First-principles data

optB88-vdW gives Nb substituting for Pb in galena (PbS) (Fm-3m) (1 in 16) a cell spin magnetic moment of 2.92 Bohr magnetons and a maximum atom-resolved spin moment of 2.137 Bohr magnetons.